[harmonic transition-state theory on RPBE//rev-vdW-DF2] reaction Mo(C6H6)(CO)3* → Mo(cyclo[CCHCHCHCHCH])(CO)3* + H* on CO-precovered Mo(110), CO density 9.1 nm⁻², 1.75 nm² of surface per periodic cell (remark: the barrier may be too high, as the path starts above the reactants' lowest state; may be too fast, as any rise to the separated fragments isn't counted): log10 of the rate constant of the forward reaction in s⁻¹ at 200 °C = -17.6, log10 of the rate constant of the forward reaction in s⁻¹ at 300 °C = -12.0, log10 of the rate constant of the forward reaction in s⁻¹ at 400 °C = -8.1
[harmonic transition-state theory on RPBE//rev-vdW-DF2] reaction CH3C(O)CHCHCHCH* + O* → CH2C(O)CHCHCHCH* + OH* on the Pt(111) surface (remark: the barrier may be too low, as DFT didn't follow the whole path): log10 of the site-normalized forward rate constant in s⁻¹ at unit coverages, 200 °C = -1.9, log10 of the site-normalized forward rate constant in s⁻¹ at unit coverages, 300 °C = 0.4, log10 of the site-normalized forward rate constant in s⁻¹ at unit coverages, 400 °C = 2.1, log10(k_rev/s⁻¹) at 300 °C, per site at unit coverages = 1.8
[harmonic transition-state theory on r2SCAN+rVV10//rev-vdW-DF2] dissociation of adsorbed NH3 into NH2* and H* on the Ru/Si-terminated (110) surface of CsCl-type RuSi at a N precoverage of 6.2 nm⁻², 0.97 nm² of surface per periodic cell (remark: the same calculation in rev-vdW-DF2 missed its lab check on clean surfaces' barriers; the surface itself rearranges): log10 of the rate constant of the forward reaction in s⁻¹ at 200 °C = -1.9, log10 of the rate constant of the forward reaction in s⁻¹ at 300 °C = 0.8, log10 of the rate constant of the forward reaction in s⁻¹ at 400 °C = 2.6
[harmonic transition-state theory on RPBE//rev-vdW-DF2] the reaction MoBr4* + H* → MoBr3* + HBr* on Si-terminated tetragonal MoSi2(112) precovered with 7.3 H per nm², 1.24 nm² cell (remark: the surface itself rearranges; the layer rearranges into a higher form than its reference, and a lower one may exist; only an estimate, as no saddle converged; may be too fast, as any rise to the separated fragments isn't counted): log10 of the site-normalized forward rate constant in s⁻¹ at unit coverages, 200 °C = -4.3, log10 of the site-normalized forward rate constant in s⁻¹ at unit coverages, 300 °C = -1.1, log10 of the site-normalized forward rate constant in s⁻¹ at unit coverages, 400 °C = 1.2
[harmonic transition-state theory on r2SCAN+rVV10//rev-vdW-DF2] NiCl2* + H* → NiCl* + HCl* reaction on Ni/Si-terminated NiSi(111) predosed to 2.6 H per nm², 1.16 nm² of surface per periodic cell (remark: the same calculation in rev-vdW-DF2 missed its lab check on clean surfaces' barriers; the layer rearranges into a higher form than its reference, and a lower one may exist; it may split as it lands; the barrier may be too low, as DFT didn't follow the whole path): log10 of the site-normalized forward rate constant in s⁻¹ at unit coverages, 200 °C = 0.0, log10 of the site-normalized forward rate constant in s⁻¹ at unit coverages, 300 °C = 2.4, log10 of the site-normalized forward rate constant in s⁻¹ at unit coverages, 400 °C = 4.1
[harmonic transition-state theory on RPBE//rev-vdW-DF2] reaction AlCl3* → AlCl2* + Cl* on Al-terminated θ-CuAl2(001) precovered with 3.8 (Cp) per nm², 1.83 nm² of surface per periodic cell (remark: the surface itself rearranges; the layer rearranges into a higher form than its reference, and a lower one may exist; the search may have missed a lower arrangement of the layer; only an estimate, as no saddle converged; may be too fast, as any rise to the separated fragments isn't counted): log10 of the rate constant of the forward reaction in s⁻¹ at 200 °C = -11.3, log10 of the rate constant of the forward reaction in s⁻¹ at 300 °C = -7.3, log10 of the rate constant of the forward reaction in s⁻¹ at 400 °C = -4.5
[harmonic transition-state theory on RPBE//rev-vdW-DF2] formation of adsorbed acetylacetone (Hacac) from Ir(acac)* and H* on iridium (100), leaving Ir*, Hacac: acetylacetone (enol), acac: acetylacetonate (remark: the saddle is only one stage's, and another may be higher; DFT didn't follow the whole path): log10 of the site-normalized forward rate constant in s⁻¹ at unit coverages, 200 °C = 0.6, log10 of the site-normalized forward rate constant in s⁻¹ at unit coverages, 300 °C = 3.0, log10 of the site-normalized forward rate constant in s⁻¹ at unit coverages, 400 °C = 4.6, log10(k_rev/s⁻¹) at 300 °C, per site at unit coverages = 5.9
[harmonic transition-state theory on r2SCAN+rVV10//rev-vdW-DF2] decomposition of adsorbed CH2C(O)CHC(C)O to adsorbed CH2C(O)CHCO and adsorbed atomic carbon on the Rh(100) surface (remark: the same calculation in rev-vdW-DF2 missed its lab check on barriers): log10 of the rate constant of the forward reaction in s⁻¹ at 200 °C = 4.2, log10 of the rate constant of the forward reaction in s⁻¹ at 300 °C = 5.8, log10 of the rate constant of the forward reaction in s⁻¹ at 400 °C = 6.9, log10(k_rev/s⁻¹) at 300 °C, per site at unit coverages = -5.3
[harmonic transition-state theory on r2SCAN+rVV10//rev-vdW-DF2] the reaction CH3CH2CH* → CH3CH2C* + H* on Al-terminated Ni2Al3(10-11) (remark: the same calculation in rev-vdW-DF2 missed its lab check on barriers): log10 of the rate constant of the forward reaction in s⁻¹ at 200 °C = 1.0, log10 of the rate constant of the forward reaction in s⁻¹ at 300 °C = 3.2, log10 of the rate constant of the forward reaction in s⁻¹ at 400 °C = 4.7, log10(k_rev/s⁻¹) at 300 °C, per site at unit coverages = -3.2
[harmonic transition-state theory on optB88-vdW//rev-vdW-DF2] reaction Ni(tmeda)Cl2* → Ni(CH3N(CH2)CH2CH2N(CH3)CH3)Cl2* + H* on Al-terminated NiAl(100), tmeda: tetramethylethylenediamine (remark: the same calculation in rev-vdW-DF2 missed its lab check on barriers; the program warned about an electronic state; the barrier may be far too high, as the path may not begin at the reactant's lowest pose; it probably has a faster way to split): log10 of the rate constant of the forward reaction in s⁻¹ at 200 °C = -0.5, log10 of the rate constant of the forward reaction in s⁻¹ at 300 °C = 2.1, log10 of the rate constant of the forward reaction in s⁻¹ at 400 °C = 4.0, log10(k_rev/s⁻¹) at 300 °C, per site at unit coverages = -6.7, log10 of the reactive sticking coefficient at 300 °C = 0.0
[harmonic transition-state theory on r2SCAN+rVV10//rev-vdW-DF2] the reaction SiH3Cl* → SiH2Cl* + H* on Si-terminated MnP-type RhSi(011) (axes b < a < c) precovered with 8.8 Cl per nm², 1.58 nm² cell (remark: the same calculation in rev-vdW-DF2 missed its lab check on clean surfaces' barriers): log10 of the rate constant of the forward reaction in s⁻¹ at 200 °C = 5.1, log10 of the rate constant of the forward reaction in s⁻¹ at 300 °C = 6.1, log10 of the rate constant of the forward reaction in s⁻¹ at 400 °C = 6.9, log10(reaction probability per collision from the gas) at 300 °C, site blocking by the layer ignored = -6.9
[harmonic transition-state theory on rev-vdW-DF2] HfH(NH2)Cl* → HfHCl* + NH2* on Hf/N-terminated HfN(100) (remark: this method missed its lab check on barriers): log10 of the rate constant of the forward reaction in s⁻¹ at 200 °C = 0.1, log10 of the rate constant of the forward reaction in s⁻¹ at 300 °C = 2.4, log10 of the rate constant of the forward reaction in s⁻¹ at 400 °C = 4.0, log10(k_rev/s⁻¹) at 300 °C, per site at unit coverages = 9.7
[harmonic transition-state theory on rev-vdW-DF2] the reaction MoI4* + SiCl3* → MoI3* + SiCl3I* on Si-terminated Mo5Si3(110) (remark: this method missed its lab check on barriers; only an estimate, as no saddle converged): log10 of the site-normalized forward rate constant in s⁻¹ at unit coverages, 200 °C = -13.4, log10 of the site-normalized forward rate constant in s⁻¹ at unit coverages, 300 °C = -8.5, log10 of the site-normalized forward rate constant in s⁻¹ at unit coverages, 400 °C = -5.1, log10(k_rev/s⁻¹) at 300 °C, per site at unit coverages = -12.7
[harmonic transition-state theory on r2SCAN+rVV10//rev-vdW-DF2] reaction Ru(EtCp)2* → Ru(EtCp)* + (EtCp)* on Ru(10-15) precovered with 5.9 NH per nm², 1.69 nm² of surface per periodic cell (remark: the same calculation in rev-vdW-DF2 missed its lab check on clean surfaces' barriers; the layer rearranges into a higher form than its reference, and a lower one may exist; an adsorbate's ring lies on the surface, and has nearly left its metal; an adsorbed state may be short-lived; the barrier may be too high, as the path starts above the reactants' lowest state; the search may have missed a lower arrangement of the layer; may be too fast, as any rise to the separated fragments isn't counted): log10 of the rate constant of the forward reaction in s⁻¹ at 200 °C = 6.4, log10 of the rate constant of the forward reaction in s⁻¹ at 300 °C = 7.4, log10 of the rate constant of the forward reaction in s⁻¹ at 400 °C = 8.2
[harmonic transition-state theory on RPBE//rev-vdW-DF2] SiCl4* → SiCl3* + Cl* on the Ni-terminated (100) surface of δ-Ni2Si (b < a < c setting) with 3.8 SiCl/nm² preadsorbed, 1.05 nm² of surface per periodic cell (remark: the saddle is mainly another motion than the bond's breaking; the reactant is unbound in this method, so this means little): log10 of the rate constant of the forward reaction in s⁻¹ at 200 °C = 5.1, log10 of the rate constant of the forward reaction in s⁻¹ at 300 °C = 6.3, log10 of the rate constant of the forward reaction in s⁻¹ at 400 °C = 7.1
[harmonic transition-state theory on r2SCAN+rVV10//rev-vdW-DF2] reaction Co(CH2CHCH2)(CO)3* + H* → Co(CO)3* + CH3CHCH2* on the Co(0001) surface (remark: the same calculation in rev-vdW-DF2 missed its lab check on barriers; a ligand is bound by another atom than usual; its magnetic state may differ from rev-vdW-DF2's): log10 of the site-normalized forward rate constant in s⁻¹ at unit coverages, 200 °C = 1.5, log10 of the site-normalized forward rate constant in s⁻¹ at unit coverages, 300 °C = 3.6, log10 of the site-normalized forward rate constant in s⁻¹ at unit coverages, 400 °C = 5.1, log10(k_rev/s⁻¹) at 300 °C, per site at unit coverages = 0.2
[harmonic transition-state theory on rev-vdW-DF2] reaction Co(tmeda)Cl2* → Co(tmeda)Cl* + Cl* on Si-terminated CoSi2(111), tmeda: tetramethylethylenediamine (remark: this method missed its lab check on barriers): log10 of the rate constant of the forward reaction in s⁻¹ at 200 °C = 11.7, log10 of the rate constant of the forward reaction in s⁻¹ at 300 °C = 11.8, log10 of the rate constant of the forward reaction in s⁻¹ at 400 °C = 12.0, log10(k_rev/s⁻¹) at 300 °C, per site at unit coverages = 7.5, log10 of the reactive sticking coefficient at 300 °C = 0.0
[harmonic transition-state theory on RPBE//rev-vdW-DF2] reaction Sc(N(CH3)2)3* → Sc(N(CH3)2)2* + N(CH3)2* on Al/Sc-terminated Al3Sc(111) precovered with 10.3 H per nm², 2.03 nm² of surface per periodic cell (remark: the surface itself rearranges; may be too fast, as any rise to the separated fragments isn't counted): log10 of the rate constant of the forward reaction in s⁻¹ at 200 °C = 0.8, log10 of the rate constant of the forward reaction in s⁻¹ at 300 °C = 2.8, log10 of the rate constant of the forward reaction in s⁻¹ at 400 °C = 4.2
[harmonic transition-state theory on r2SCAN+rVV10//rev-vdW-DF2] CH2NH2(ads) → CHNH2(ads) + H(ads) on RuAl(110) with mixed Al/Ru termination (remark: the same calculation in rev-vdW-DF2 missed its lab check on barriers; the slab's lower magnetic state isn't used): log10 of the rate constant of the forward reaction in s⁻¹ at 200 °C = 11.7, log10 of the rate constant of the forward reaction in s⁻¹ at 300 °C = 11.9, log10 of the rate constant of the forward reaction in s⁻¹ at 400 °C = 12.0, log10(k_rev/s⁻¹) at 300 °C, per site at unit coverages = 7.1
[harmonic transition-state theory on RPBE//rev-vdW-DF2] SiHC(CH3)(NCH3)2(ads) → SiC(CH3)(NCH3)2(ads) + H(ads) on the Ni(111) surface (remark: the saddle is mainly another motion than the bond's breaking; further bonds break past the saddle): log10 of the rate constant of the forward reaction in s⁻¹ at 200 °C = 11.7, log10 of the rate constant of the forward reaction in s⁻¹ at 300 °C = 11.9, log10 of the rate constant of the forward reaction in s⁻¹ at 400 °C = 12.1, log10(k_rev/s⁻¹) at 300 °C, per site at unit coverages = 11.1
[harmonic transition-state theory on rev-vdW-DF2] Rh–ring bond cleavage in Rh(cyclo[CCHCHCHCH])(CO)2* yielding Rh(CO)2* and cyclo[CCHCHCHCH]* on an Al/Rh-terminated RhAl(110) slab (remark: this method missed its lab check on barriers; an adsorbate's ring lies on the surface, and has nearly left its metal; the barrier may be too low, as DFT didn't follow the whole path): log10 of the rate constant of the forward reaction in s⁻¹ at 200 °C = 0.6, log10 of the rate constant of the forward reaction in s⁻¹ at 300 °C = 2.9, log10 of the rate constant of the forward reaction in s⁻¹ at 400 °C = 4.6